Calculations on rhombohedral NiCu2Sn4 (10-11) in R-3m (film 10.8 angstroms in thickness) with DFT-LDA yield a D(E) averaged from about 0.2 eV below to about 0.2 eV above EF of 0.418 states/eV per atom.
Calculations on orthorhombic SrMg5Pd2 in Immm with mBEEF yield a D(E) averaged from about 0.2 eV below to about 0.2 eV above EF of 0.493 states/eV per atom.
With GGA-PBEsol, we obtain for tetragonal Sr2Ca2Mg in I4/mmm a D(E) averaged from about 0.2 eV below to about 0.2 eV above EF of 1.155 states/eV per atom.
With MS0, we obtain for trigonal LaSc2NO2 in P-3m1 a D(E) averaged from about 0.2 eV below to about 0.2 eV above EF of 0.161 states/eV per atom.
With rev-vdW-DF2, we obtain for orthorhombic LaNiAu2 (110) in Cmcm (film 11.5 angstroms in thickness) a D(E) averaged from about 0.2 eV below to about 0.2 eV above EF of 0.569 states/eV per atom.
Calculations on CuAl8 in I4/mmm with HISS yield a D(E) averaged from about 0.2 eV below to about 0.2 eV above EF of 0.267 states/eV per atom.
With r2SCAN meta-GGA, we obtain for orthorhombic Ta3W2Mo3 (010) in Immm (film 9.0 angstroms in thickness) (remark: doubtful) a D(E) averaged from about 0.2 eV below to about 0.2 eV above EF of 0.561 states/eV per atom.
With r2SCAN+rVV10, we obtain for the (10-10) surface of CoAg in P-3m1 (9.3 Å film) a D(E) averaged from about 0.2 eV below to about 0.2 eV above EF of 0.653 states/eV per atom, a spin polarization around the Fermi energy of -59.81 % and a maximum local spin moment of 2.104 μ_B.
With GGA-PBEsol, we obtain for the (11-20) surface of Y2RhZn6 in P-3m1 (8.4 Å film) a D(E) averaged from about 0.2 eV below to about 0.2 eV above EF of 0.627 states/eV per atom.
With DFT-LDA, we obtain for cubic VRhSb (110) in F-43m (film 8.5 angstroms in thickness) a D(E) averaged from about 0.2 eV below to about 0.2 eV above EF of 0.741 states/eV per atom, a spin polarization around the Fermi energy of 79.60 % and a maximum local spin moment of 1.871 μ_B.
With BLYP, we obtain for orthorhombic Au3Al2 (100) in Pnma (film 6.0 angstroms in thickness) a D(E) averaged from about 0.2 eV below to about 0.2 eV above EF of 0.362 states/eV per atom.
Calculations on tetragonal SrMgHfPt2 in I-4m2 with GGA-PBEsol yield a D(E) averaged from about 0.2 eV below to about 0.2 eV above EF of 0.633 states/eV per atom, a modulus of rigidity (Hill average) of 28.17 GPa, a polycrystalline Young's modulus (Hill) of 76.78 GPa, a C11 of 117.4 GPa, a C12 of 74.56 GPa and a C13 of 78.50 GPa.
Calculations on the (010) surface of Y2PdGe in Amm2 (7.7 Å film) with WC yield a D(E) averaged from about 0.2 eV below to about 0.2 eV above EF of 0.789 states/eV per atom.
Calculations on the (010) surface of Ta11Nb in Cmmm (7.0 Å film) with HSE06 hybrid DFT yield a D(E) averaged from about 0.2 eV below to about 0.2 eV above EF of 1.008 states/eV per atom.
With r2SCAN+D3(BJ)-ATM, we obtain for tetragonal RbK2PtO4 in I-4m2 a D(E) averaged from about 0.2 eV below to about 0.2 eV above EF of 1.473 states/eV per atom.
With WC, we obtain for orthorhombic BaMgSnAs2 (100) in Cmc21 (film 6.8 angstroms in thickness) a D(E) averaged from about 0.2 eV below to about 0.2 eV above EF of 0.266 states/eV per atom.